DFT results

formula  symmetry  system  functional  EA [eV]
monoclinic AsP  C2, no. 5  2D sheet, thickness of 2 layers  PBE+rVV10L  4.2